DFT results

Task: estimate the DFT-r2SCAN result for an O atom (bonded to 2 In and 2 Zn; 3.20 Å from the defect) at an O vacancy (charge +2; the missing O was bonded to 2 In and 1 Zn; nearest metals In at 2.0 Å, In at 2.1 Å, Zn at 2.3 Å, Ga at 3.1 Å and Zn at 3.2 Å) in low-density amorphous structure of InGaZnO4 at 5.24 grams per cubic centimetre (remark: such values missed their lab check; a learned potential made the glass; includes a lasting rearrangement of the glass; the sign means little, as η is near 1).
Answer: quadrupole coupling C_Q of ¹⁷O -1.65 MHz and field-gradient asymmetry η 0.96